Q: What does DFT-LDA give for zinc blende Al0.75Sc0.25N with Lu on 12.5% of the cation sites (stress-free, one quasi-random Al30Sc12Lu6N48 cell) (remark: not checked against measurements)?
A: The a is 4.541 Å.